{"formula": "CH₃CH(CH₃)NCCH* dissociation to CH₃C(CH₃)NCCH* + H* on the CoSi(100) surface exposing both Co and Si", "xc": "optB88-vdW//rev-vdW-DF2", "remark": "the same calculation in rev-vdW-DF2 missed its lab check", "activation barrier from the adsorbed reactant [eV]": 1.09}
{"formula": "SiBr4 adsorbed on Si(100)-(2×1), with one Cl on each dimer atom", "case": "coverage 0.85 per nm², intact", "xc": "r2SCAN+rVV10", "remark": "not checked against measurements", "adsorption energy (negative if bound) [eV]": -0.34}
{"formula": "MoSCl₃⁻ formation by electron attachment to gas-phase MoSCl₄ with loss of a neutral chlorine atom", "xc": "r2SCAN-D4//ωB97X-D3(BJ)", "remark": "not checked against measurements", "thermochemical threshold energy at 0 K [eV]": -0.54}
{"formula": "fluorinated alpha-Al₂O₃(0001), 15.3 F/nm²", "case": "top Al atom (originally bonded to 3 O and 3 F) carrying 1 CF3COO (the surface has 1 F fewer), lateral cell area of 1.37 nm²", "xc": "r2SCAN+rVV10", "Bader charge of the Al atom [e]": 2.62, "total Bader charge of the ligands [e]": -0.87, "outward displacement of the Al atom [Å]": 0.02, "length of the Al atom's shortest bond to the surface [Å]": 1.76, "number of the Al atom's remaining bonds to the surface": 5}
{"formula": "reaction of Pt(CH₂CHCH₂)₂ with SiH₄ to form Pt(CH₂CHCH₂)(SiH₃) and CH₃CHCH₂ in the gas phase", "xc": "PBE0-D3(BJ)//ωB97X-D3(BJ)", "remark": "not checked against measurements", "reaction enthalpy at 298 K [kJ/mol]": 54.7}
{"formula": "gas-phase reaction In(NH2)(NMe2)2 → In(NH2)(NMe2) + NMe2", "xc": "a collision-limit estimate on CCSD(T)//PBE0-D3(BJ)", "remark": "not checked against measurements", "log10 of an upper bound on the high-pressure rate constant in s⁻¹ (200 °C)": -7.4, "log10 of an upper bound on the high-pressure rate constant in s⁻¹ (300 °C)": -2.7, "log10 of an upper bound on the high-pressure rate constant in s⁻¹ (400 °C)": 0.5}
{"formula": "amorphous SiO2 with 4.1 OH per nm²", "case": "bis(ethylcyclopentadienyl)ruthenium adsorbed on a full inhibitor layer of (3-aminopropyl)triethoxysilane (bound by APTES + H* → SiC7H18NO2* + C2H6O; 1.4 per nm²), less one molecule per cell,, 1.45 nm² cell, gas at 10 Pa", "xc": "transition-state theory on optB88-vdW//r2SCAN+rVV10", "remark": "not checked against measurements; one patch of a glass that a learned potential made; the slab has a lower form; with estimated vibrations", "log10 of the equilibrium fractional coverage by the intact molecule, ignoring reactions (250 °C)": -0.9}
{"formula": "zirconium nickel silicide (Zr₂Ni₃Si₄)", "sg": "Cmce, no. 64", "case": "DFT-r2SCAN optimised structure, a_0 < c_0 < b_0", "xc": "LAK + Boltzmann transport with a constant mean free path", "remark": "the same calculation in r2SCAN missed its lab check; a component's sign depends on the scattering that is assumed; so anisotropic that a polycrystal's value can lie far from the mean", "ordinary weak-field Hall coefficient at 295 K (negative if electron-like) (field along a) [×10⁻¹⁰ m³/C]": 8.32, "ordinary weak-field Hall coefficient at 295 K (negative if electron-like) (field along b) [×10⁻¹⁰ m³/C]": 2.53, "ordinary weak-field Hall coefficient at 295 K (negative if electron-like) (field along c) [×10⁻¹⁰ m³/C]": -0.813, "ordinary weak-field Hall coefficient at 295 K (negative if electron-like) (averaged over directions) [×10⁻¹⁰ m³/C]": 3.35}
{"formula": "amorphous InGaZnO₄ with 6.9 OH groups/nm²", "case": "N atom (bonded to 2 H and N, and to Ga of the surface; donating 2 H bonds to O) of intact adsorbed N2H4, adsorption density 0.86 nm⁻²", "xc": "PBEsol ΔSCF on r2SCAN+rVV10 geometries", "remark": "not checked against measurements; one small patch, and a learned potential made the glass; the surface is metastable, as it has a lower form", "core-level N 1s binding-energy shift (relative to N bonded to 2 H and N in gaseous N2H4) [eV]": -0.96}
{"formula": "isolated neutral Sr–Hg atom pair", "case": "for the lowest-energy unrestricted determinant found", "xc": "scalar-relativistic r2SCAN", "expectation value of S² (2.4 Å apart)": 2.01, "expectation value of S² (2.6 Å apart)": 0.00, "expectation value of S² (2.8 Å apart)": 0.00, "expectation value of S² (3 Å apart)": 0.00, "expectation value of S² (3.25 Å apart)": 0.00, "expectation value of S² (3.5 Å apart)": 0.00}
{"formula": "the Σ35 (513)[11-2] symmetric tilt grain boundary in rock-salt ZrN", "xc": "PBEsol", "remark": "not checked against measurements", "grain boundary energy [J/m²]": 2.448}
{"formula": "ThCr2Si2-type YIr₂Si₂", "xc": "PBEsol + Boltzmann transport", "remark": "the same calculation in r2SCAN missed its lab check", "phonon-limited resistivity at 373 K (along a) [μΩ cm]": 31.3, "phonon-limited resistivity at 373 K (along c) [μΩ cm]": 13.9, "phonon-limited resistivity at 373 K (averaged over directions) [μΩ cm]": 22.1}
{"formula": "a-InGaZnO (In:Ga:Zn = 2:1:2)", "case": "O atom (bonded to 2 In, 1 Ga and 1 Zn at 1.88 to 2.37 Å), pristine structure from quench run 4", "xc": "r²SCAN", "remark": "such values missed their lab check; a learned potential made the glass", "quadrupole coupling C_Q of ¹⁷O [MHz]": 2.37, "field-gradient asymmetry η": 0.85}
{"formula": "reaction Pt(CH3)3(Cp)* → Pt(CH3)3* + (Cp)* on Si-terminated PtSi(011) (axes b < a < c)", "xc": "rev-vdW-DF2", "remark": "this method missed its lab check; the path may rise further; only an estimate, as no saddle converged", "activation barrier from the adsorbed reactant [eV]": 0.75, "energy of the transition state relative to the gas-phase reactant [eV]": -0.08}
{"formula": "a free-standing (111) film of 5 cation layers cut from cubic (fluorite, Fm-3m) CeO2", "case": "with 1 H2O taken up on each face per 51 Å² cell", "xc": "r2SCAN+rVV10", "remark": "not checked against measurements", "mean bond length in cation layer 1 (counted from the surface, mean of both faces) [Å]": 2.348, "mean bond length in cation layer 2 (counted from the surface, mean of both faces) [Å]": 2.349, "mean bond length in cation layer 3 (counted from the surface, mean of both faces) [Å]": 2.351}
{"formula": "a-InGaZnO (In:Ga:Zn = 3:1:1)", "case": "In atom (bonded to 5 O; 3.47 Å from the defect) at an O vacancy (charge +2; the missing O was bonded to 2 In and 2 Zn; nearest metals Zn at 2.2 Å, In at 2.4 Å, In at 2.5 Å, Zn at 2.7 Å and Ga at 3.4 Å)", "xc": "LAK on r2SCAN geometries", "remark": "such values missed their lab check, which had only other elements; a learned potential made the glass", "quadrupole coupling C_Q of ¹¹⁵In [MHz]": 205}
{"formula": "H (interstitial) at the CoSi₂(111)∥Ti(0001) coincidence interface (CoSi₂ termination: Si)", "case": "lowest-energy interstice, 1 solute/0.86 nm², 7:12 surface cells, 10.9° twist, -2.2% and -2.2% strain in Ti", "xc": "r²SCAN", "remark": "not checked against measurements; an idealized interface, with no sites tried inside the Ti; the partner has distorted; the host has moments that may be an artifact; the interface was relaxed in a higher electronic state", "segregation energy from an interstitial site in bulk CoSi2 (negative if bound) [eV]": -1.79}
{"formula": "4H-SiC", "case": "Y_Si center, 4H polytype, charge 0, spin 1/2, on the quasi-cubic site of Si, about Cs symmetry, nucleus: Si with 4 C at 1.87 to 1.89 Å, 4.46 Å from the atom with the most spin, mean of 2 alike", "xc": "PBEsol on HSE06 geometries", "remark": "rough, as it's sensitive to the k-mesh; the isotropic part lacks core polarization", "isotropic ²⁹Si hyperfine coupling a [MHz]": -0.45, "axial ²⁹Si hyperfine coupling b (A∥ = a + 2b) [MHz]": -2.62}
{"formula": "one Ta atom filling a single Rh vacancy 0.2 Å beneath the Al/Rh-terminated (110) facet of RhAl", "xc": "r2SCAN+rVV10 on rescaled rev-vdW-DF2 geometries", "remark": "the same calculation in rev-vdW-DF2 missed its lab check on pure metals", "substitution energy (Ta taken from solid Ta, Rh returned to solid Rh) [eV]": 2.94, "segregation energy (from the like site 4.3 Å deep, negative if this site is favored) [eV]": -0.87}
{"formula": "monoclinic ZrO₂", "sg": "P2₁/c, no. 14", "case": "Oᵢ–Hᵢ complex, charge 0, spin 1/2, about C1 symmetry, nucleus: Zr with 8 O at 2.06 to 2.36 Å, 4.26 Å from the atom with the most spin", "xc": "HSE06", "remark": "this charge is never the stable one; the isotropic part is numerically unsure by about 3 MHz; the isotropic part lacks core polarization", "isotropic ⁹¹Zr hyperfine coupling a [MHz]": -5.05}
{"formula": "antipolar orthorhombic (Pbca) ZrO₂ doped with 6.25 cat.% Gd, charge-compensated by oxygen vacancies on 1.56% of the O sites", "case": "-3% biaxial strain relative to the polar phase's (001) plane, lowest-energy orientation for this phase, one Zr₃₀Gd₂O₆₃ SQS cell", "xc": "PBEsol", "remark": "not checked against measurements", "energy relative to the polar Pca21 film [meV per formula unit]": -73.9}
{"formula": "Ta2Co", "sg": "I4/mcm", "case": "r2SCAN structure", "xc": "r2SCAN + SOC", "ballistic conductance per area (across the (001) plane) [×10¹⁵ S/m²]": 0.538, "ballistic conductance per area (across the (100) plane) [×10¹⁵ S/m²]": 0.545, "ballistic conductance per area (across the (110) plane) [×10¹⁵ S/m²]": 0.558, "ballistic conductance per area (across the (101) plane) [×10¹⁵ S/m²]": 0.561, "ballistic conductance per area (across the (111) plane) [×10¹⁵ S/m²]": 0.573}
{"formula": "gaseous Te(iPr)2", "case": "name: diisopropyltellurium", "xc": "binary-encounter-Bethe (BEB) theory on Hartree-Fock orbitals with an ωB97M-V threshold", "remark": "not checked against measurements", "total electron-impact ionization cross section at 8 eV [Å²]": 0.216, "total electron-impact ionization cross section at 10 eV [Å²]": 1.10, "total electron-impact ionization cross section at 12 eV [Å²]": 2.34, "total electron-impact ionization cross section at 15 eV [Å²]": 4.44, "total electron-impact ionization cross section at 20 eV [Å²]": 9.16, "total electron-impact ionization cross section at 30 eV [Å²]": 15.8}
{"formula": "the gas-phase dissociation SiH3CH2SiH2Me → SiH3CH2SiHCH3 + H", "case": "parent molecule: 1,3-disilabutane", "xc": "CCSD(T)//ωB97X-D3(BJ)", "remark": "not checked against measurements", "bond dissociation energy at 0 K [eV]": 3.94}
{"formula": "oxygen vacancy with incorporated nitrogen near the interface between amorphous Al₂O₃ and the amorphous InGa₃Zn₂O₈ beneath it", "case": "in the amorphous InGa₃Zn₂O₈, 0.3 Å away from interface 1", "xc": "HISS", "remark": "one site in one model; a metastable level in HSE06; the glass itself may hold the carrier; includes a wider rearrangement of the stack; the same calculation in HSE06 missed its lab check", "transition level above valence band of amorphous InGa3Zn2O8 (+2/+1) [eV]": 3.01}
{"formula": "the reaction SiF2I2* → SiF2I* + I* on Si-terminated C54-TiSi2(111)", "xc": "rev-vdW-DF2", "remark": "this method missed its lab check", "activation barrier from the adsorbed reactant [eV]": 0.16, "energy of the transition state relative to the gas-phase reactant [eV]": -0.30}
{"formula": "Ge-H bond cleavage in Ge(SiH₃)F₂-H (SiGe cluster model) by aqueous HF₂⁻", "case": "3 added explicit waters, c(etchant) = 1 mol/L, along the associative path", "xc": "B3LYP-D4/C-PCM", "remark": "this method missed its lab check; ωB97M-V's barriers for Ge and SiGe are far above those from measured etch rates", "Gibbs energy rise at 25 °C (between the two points that set ωB97M-V's barrier) [kJ/mol]": 117.1}
{"formula": "hydroxylated rutile SnO2(110), with 4.7 terminal OH and 4.7 bridging OH per nm²", "case": "surface O atom (bonded to 3 Sn; 2.2 Å below the surface's top heavy atom; one of 6 alike)", "xc": "HSE06 ΔSCF on r2SCAN+rVV10 geometries", "remark": "its lab check passed, but had no case like this", "core-level O 1s binding energy (from the vacuum level, calibrated to one measured line) [eV]": 536.04, "core-level O 1s binding-energy shift (relative to the substrate's own line) [eV]": 0.01}
{"formula": "gaseous SnHBr2⁺", "case": "singlet, cation of: dibromohydridotin", "xc": "ωB97X-D3(BJ)", "Sn-H distance [Å]": 1.677, "Sn-Br distance (center to ligand) [Å]": 2.357, "Br-Sn-Br angle [degrees]": 116, "Br-Sn-H angle [degrees]": 122}
{"formula": "*HCO → *CH + *O on Ir(111) predosed with oxygen to 7.8 atoms nm⁻²", "case": "simulation cell of 1.03 nm² in the surface plane", "xc": "optB88-vdW//rev-vdW-DF2", "remark": "not checked against measurements", "reaction energy (each species adsorbed separately) [eV]": 0.95}
{"formula": "Si₂N₂O", "sg": "Cmc2₁, no. 36", "case": "V_O–N_O complex, in the q = -1 charge state", "xc": "r²SCAN", "Bader charge of N (one atom 1.7 Å from the defect's centre) [e]": -2.22, "Bader charge of Si (mean over 2 atoms 1.8 Å from the defect's centre) [e]": 2.29, "Bader charge of N (mean over 2 atoms 2.2 Å from the defect's centre) [e]": -2.30, "Bader charge of Si (mean over 2 atoms 2.3 Å from the defect's centre) [e]": 3.08, "Bader charge of N (mean over 2 atoms 2.6 Å from the defect's centre) [e]": -2.30, "Bader charge of N (mean over 2 atoms 3.4 Å from the defect's centre) [e]": -2.31}
{"formula": "InP", "sg": "F-43m", "case": "antiphase boundary on (110), after sliding sideways from the ideal structure, with 10×10²⁰ free electrons per cm³", "xc": "LDA on r2SCAN geometries", "remark": "not checked against measurements", "fault energy [mJ/m²]": 333}